Calculated properties

According to r2SCAN, the (10-10) Bi<sub>2</sub>Si<sub>3</sub>O<sub>9</sub> surface in P6<sub>3</sub>/m, No. 176 (2 O termination above Bi<sub>2</sub>O<sub>2</sub>, Si, O, Si, O and 2 O) has a surface energy of 0.9 J m⁻².
According to r²SCAN with HSE06 band edges, nitrogen replacing sulfur in ordered Cu<sub>2</sub>Cd<sub>0.5</sub>Zn<sub>0.5</sub>SnS<sub>4</sub> in P-42m, No. 111 (defect on 4n (0.26, 0.26, 0.63), at its most favourable allowed chemical potentials) has a defect formation energy at the valence band maximum (q = 0) of 3.26 eV and a defect formation energy at the valence band maximum (q = -1) of 3.32 eV.
At the r2SCAN level, the (110) surface of In in I4/mmm (ending in In over In) shows a surface energy of 0.4 J m⁻². As measured, In (I4/mmm) has a mean surface energy of 0.63 J/m² (generally measured just below the melting point).
According to HSE06, the (010) PdSe<sub>2</sub>O<sub>6</sub> surface in P2<sub>1</sub>/c, No. 14 (O termination above O, Se, O and Pd, from the bulk band edges) has an electron affinity (EA) of 7.8 eV.
According to r2SCAN, the (001) Cu<sub>2</sub>AgPS<sub>4</sub> surface in I-42m, No. 121 (a half layer of Cu termination above 2 S, from the bulk band edges) has an electron affinity (EA) of 3.4 eV.
At the HSE06 level, interstitial F in SrSnF6 in Fm-3m shows a (1+/0) donor level above the valence band of 1.30 eV, a (1+/0) donor level below the conduction band of 6.80 eV, a (0/1-) acceptor level above the valence band of 2.70 eV and a (0/1-) acceptor level below the conduction band of 5.40 eV.
According to r2SCAN, the (10-1) surface of RbVO2(SeO4)·3H2O in P21 (ending in half a plane of Rb2O2 over H, from the bulk band edges) has an ionization energy of 7.1 eV.
According to r²SCAN with HSE06 band edges, a native titanium interstitial in ordered Hf<sub>0.75</sub>Ti<sub>0.25</sub>O<sub>2</sub> in P-1, No. 2 (remark: further charges may be stable) has a ZPL (e⁻ capture at q = +4) of 2.56 eV, a reorganisation energy λ for electron capture by a centre of charge +4 of 1.03 eV, an avg. phonon energy (e⁻ capture at q = +4) of 66 meV, a classical electron capture barrier for charge state +4 of 0.57 eV, an emission peak energy for radiative electron capture in charge state +4 of 1.53 eV and an emission FWHM at 300 K for electron capture in charge state +4 of 0.66 eV.
At the r2SCAN level, a random solid solution of Ga<sub>0.75</sub>Mo<sub>0.25</sub>N in P6<sub>3</sub>mc, No. 186 shows an average sphere-integrated spin moment magnitude per Mo atom of 0.21 μB.
According to r2SCAN, the (102) surface of SrMnAsF in P4/nmm (ending in MnF over As) has an energy of filled surface states above the top of the valence band of 0.18 eV and an average surface stress (f<sub>xx</sub> + f<sub>yy</sub>)/2 (positive in tension) of 0.7 N/m.
At the r2SCAN level, the (010) SnGa<sub>3</sub>Rh<sub>2</sub>Ca<sub>2</sub> surface in Cm, No. 8 (SnGa3Rh2Ca2 termination above SnGa3Rh2Ca2) shows an electron work function of 3.8 eV.
According to r²SCAN+rVV10, the (101) surface of PrSbTe in P4/nmm (ending in Te over Sb) has a Te surface-atom displacement along the outward normal, referenced to the slab center of 0.12 angstrom.
At the r²SCAN with HSE06 band edges level, a calcium vacancy defect in Ca<sub>4</sub>P<sub>6</sub>O<sub>19</sub> in P-1, No. 2 (2i site at (0.19, 0.01, 0.63), under the growth conditions most favorable for the defect) (remark: further charges may be stable) shows a defect formation energy at mid-gap of -0.18 eV.
According to r²SCAN with HSE06 band edges, lithium replacing calcium in Zr<sub>2</sub>CaTeO<sub>8</sub> in Cmmm, No. 65 has an emission FWHM at 300 K for electron capture in charge state 0 of 0.82 eV.
According to r²SCAN with HSE06 band edges, a copper-on-zinc antisite defect in stannite ZnCu<sub>2</sub>GeS<sub>4</sub> has a (0/1-) acceptor level above the valence band of 0.09 eV and a (0/1-) acceptor level below the conduction band of 1.55 eV.
According to r²SCAN with HSE06 band edges, a native oxygen interstitial in HfSrO<sub>3</sub> in Pnma, No. 62 (remark: further charges may be stable) has a (2+/1+) double donor level above the valence band of 0.21 eV, a (2+/1+) double donor level below the conduction band of 5.65 eV, a (1+/0) donor level above the valence band of 0.81 eV, a (1+/0) donor level below the conduction band of 5.04 eV, a (0/2-) transition level above the valence band of 2.74 eV and a (0/2-) transition level below the conduction band of 3.12 eV.
At the r²SCAN+rVV10 level, YbH<sub>6</sub>P<sub>3</sub>O<sub>6</sub> in C2/m, No. 12 shows an energy of exfoliation of 20.1 meV Å⁻², an exfoliation energy E<sub>exf</sub> of 42 meV per atom and an ionization potential (IP) of the isolated layer of 5.96 eV.
According to r2SCAN, the (001) Au<sub>2</sub>CaSi<sub>2</sub> surface in I4/mmm, No. 139 (a half layer of Au termination above Si) has a surface energy of 1.2 J m⁻².
According to HSE06, fluorine replacing oxygen paired with an oxygen vacancy defect in alpha-quartz SiO<sub>2</sub> in P3<sub>2</sub>21, No. 154 (remark: F_O–v_O(+3) may not be converged) has an association energy for F<sub>O</sub>[1+] + Vac<sub>O</sub>[2+] -> (F<sub>O</sub>-Vac<sub>O</sub>)[3+] (positive means attraction) of -0.80 eV.
At the r2SCAN level, a random solid solution of B<sub>0.967</sub>Ru<sub>0.033</sub>As in F-43m, No. 216 shows a mean B–As NN distance of 2.08 angstrom and a mean Ru–As NN distance of 2.30 angstrom.
At the r²SCAN+U level, quadruple perovskite Mn<sub>4</sub>Cu<sub>3</sub>YO<sub>12</sub> shows a total magnetic moment per atom of 0.5 Bohr magnetons per atom. In experiments on it, the saturation moment per atom is 0.47 μB (distorted perovskite, NaMn7O12 type, 4.2 K, magnetisation isotherms).
According to r²SCAN with HSE06 band edges, interstitial H in Sr3WO6 in P21/c (remark: further charges may be stable) has a (1+/0) donor level above the valence band of 3.55 eV and a (1+/0) donor level below the conduction band of 0.98 eV.
At the DD-RSH-CAM level, an oxygen vacancy defect in wolframite-type MoMgO<sub>4</sub> (on the 4g position, fractional coordinates 0.28, 0.39, 0.06) (remark: further charges may be stable) shows a (2+/1+) double donor level above the valence band of 3.40 eV, a (2+/1+) double donor level below the conduction band of 1.65 eV, a (1+/0) donor level above the valence band of 4.67 eV and a (1+/0) donor level below the conduction band of 0.38 eV.
According to r²SCAN with HSE06 band edges, cerium replacing gallium in ordered Ga<sub>1.5</sub>Al<sub>0.5</sub>O<sub>3</sub> in P-1, No. 2 (crystallographic site 2i, (x, y, z) = (0.08, 0.32, 0.19)) has a PL FWHM (300 K, hole capture, initial charge 0) of 0.63 eV.
At the r2SCAN level, a dilute solid solution of magnesium in Ru<sub>7</sub>Ta in P-6m2, No. 187 (remark: it replaces Ru) shows a solution energy E<sub>sol</sub> at solute saturation of 1.33 eV and a solute relaxation volume of 2.6 Å³ per solute atom.
According to r2SCAN, the (001) surface of Zr8O3N in C2/m (ending in half a plane of O over 2 Zr) has a surface energy of 1.8 J m⁻².
At the r2SCAN level, the (11-20) facet of BaSnSi3O9 in P-6c2, #188 (terminated by half a layer of Si2O4, with O beneath, from the bulk band edges) shows an ionization energy of 8.0 eV.
According to r²SCAN with HSE06 band edges, a native oxygen interstitial in TiGeO<sub>4</sub> in P2<sub>1</sub>/c, No. 14 (under the most favorable growth conditions for the defect) (remark: further charges may be stable) has a defect formation energy at the valence band maximum (q = 0) of 3.56 eV, a defect formation energy at the valence band maximum (q = -1) of 5.96 eV and a defect formation energy at the valence band maximum (q = -2) of 7.57 eV.
According to r²SCAN with HSE06 band edges, iron replacing barium in rhombohedral TiBaO<sub>3</sub> (remark: further charges may be stable) has a number of unpaired electrons in the +2 charge state of 4 and a number of unpaired electrons in the 0 charge state of 4.
At the r2SCAN level, a neutral Pd vacancy in La3Pd4Zn4 in Immm (site 4i at 0 0 0.22, Pd-rich) shows an E<sub>form</sub> of 1.8 eV.
According to r²SCAN with HSE06 band edges, a copper vacancy defect in CuLiO in I4/mmm, No. 139 (under the most favorable growth conditions for the defect) (remark: further charges may be stable) has a defect formation energy at the valence band maximum (q = 0) of 1.63 eV and a defect formation energy at the valence band maximum (q = -1) of 2.00 eV.
At the HSE06 level, a selenium-on-germanium antisite defect in cristobalite-like GeSe<sub>2</sub> in I-42d, No. 122 shows a (2+/0) transition level above the valence band of 0.67 eV, a (2+/0) transition level below the conduction band of 1.79 eV, a (0/1-) acceptor level above the valence band of 1.59 eV, a (0/1-) acceptor level below the conduction band of 0.87 eV, a (1-/2-) double acceptor level above the valence band of 1.93 eV and a (1-/2-) double acceptor level below the conduction band of 0.53 eV.